DFT results

crystal  space group  system  theory  remark  result
indium gallium zinc oxide  R3m  beryllium-on-indium substitution, ordered structure, charge state -1, off-center Be, free-carrier scattering neglected, defect concentration 1 × 10²⁰ cm⁻³  PBEsol (partly with r²SCAN force constants) + T-matrix and Boltzmann transport  the same calculation in r2SCAN missed its lab check on dopants that give free carriers; the defect's scattering is probably a little low; the real, disordered material conducts heat much less well  mean defect-induced phonon scattering rate at 1 THz 0.61 ns⁻¹; mean defect-induced phonon scattering rate at 1.5 THz 3.1 ns⁻¹
3C-SiC  F-43m  Cu on C's site, charge +2, 1 unpaired electron, no free-carrier scattering, 1e20 defects/cm³  HSE06 (partly with r²SCAN force constants) + T-matrix and Boltzmann transport  the same calculation in r2SCAN missed its lab check on dopants that give free carriers; the defect's scattering is probably a little low; leaves out scattering by the defect's spin or reorientation; rough, as its electronic state depends on the k-points  mean defect-induced phonon scattering rate at 2 THz 8.7 ns⁻¹; mean defect-induced phonon scattering rate at 3 THz 51 ns⁻¹; mean defect-induced phonon scattering rate at 4 THz 130 ns⁻¹; mean defect-induced phonon scattering rate at 6 THz 190 ns⁻¹; mean defect-induced phonon scattering rate at 8 THz 170 ns⁻¹; mean defect-induced phonon scattering rate at 12 THz 150 ns⁻¹